DFT results

DFT-r2SCAN predicts that an As-for-Te substitution (site 1 of 3) in Sc4STe5 in P-1 (1 of 15 replaced) has a substitution energy of 0.8 eV.
EAM (force field) gives FeCo3Ni2 in P3m1 (remark: without LO-TO splitting) a top optical phonon of 312 cm⁻¹.
DFT (LDA) gives Ag2TlInS4 in I-4 a volume of 23 Å³ per atom.
EAM (force field) gives the (110) face of Ti4WCo3 in P4/mmm (6.4 Å thick film) a surface energy of 1.8 J/m².